Simulation summary

1. ordered Sc0.25Al0.75N [C2/m]: MACE-MPA-0 (machine-learned potential) cell volume per atom 10.8 Å3/atom
2. In2SeS, sheet, +1.2% biaxial strain in its plane: MS2 (remark: doubtful) E_vac − E_CBM 4.47 eV
3. ordered HgS0.5Se0.5 [P-4m2], uniaxial [001] strain of -0.5%: DFT-PBEsol a 4.262 angstrom, unit-cell parameter c 5.991 angstrom, ρ_calc 7.814 g/cm3, average nearest-neighbor distance ⟨d_NN⟩ 2.584 angstrom, shortest Se–X distance (X in the first shell) 2.649 angstrom, longest Se bond length in the first coordination shell 2.649 angstrom
4. Zr4MoN5 [R-3m], on the lattice of Ti4MoN5: DFT-PBE average nearest-neighbor distance ⟨d_NN⟩ 2.123 angstrom, mean Zr-site bond distance (CN = 6) 2.146 angstrom
5. rock-salt CdTe [Fm-3m]: DFT-r2SCAN ρ_calc 7.061 g/cm3, average nearest-neighbor distance ⟨d_NN⟩ 3.045 angstrom, a 6.089 angstrom, mean Cd-site bond distance (CN = 6) 3.045 angstrom [measured: CdTe (cubic, F-43m): density 5.85 g/cm³]
6. Sn2SiGeO8 [Pmmm]: rSCAN (remark: doubtful: it includes the strain energy of another functional's geometry) formation energy per atom -2.02 eV per atom
7. Cd4 Se1 Te5 Zn2 [Pmm2], +1.6% equibiaxial strain in (010): revPBE+D3 calculated smallest direct gap 0.604 eV
8. ordered WS0.5Se1.5 [P-6m2], P-6m2 ordering, 20% unlike pairs: PBE+D3(BJ) calculated smallest direct gap 1.046 eV
9. Ba3PbSn4O12 (barium lead tin oxide) [Pmm2]: DFT-PBEsol ρ_calc 7.628 g/cm3, average nearest-neighbor distance ⟨d_NN⟩ 2.193 angstrom, a 5.824 angstrom, b-axis length 8.219 angstrom, unit-cell parameter c 5.848 angstrom, mean Pb-site bond distance (CN = 12) 2.907 angstrom
10. Al2 N1 P1 [P3m1], P = 20 GPa: PBE0 calculated smallest direct gap 1.031 eV
11. TiVGe4 [F222]: PET-OMAD-S (machine-learned potential) cell volume per atom 14.9 Å3/atom
12. RbMnF5 [Pmc21]: DFT-r2SCAN calculated band gap on the k-point mesh, which may exceed the true gap (0 if below 0.1 eV) 2.46 eV